Computed values

compound	space group	system	method	distance between Ar and its nearest neighbor Al in the +2 charge state [Å]	distance between Ar and its nearest neighbor Al in the 0 charge state [Å]
InAl3As4	P-43m	interstitial Ar, an ordered alloy	hybrid DFT (HSE06)	2.57	2.64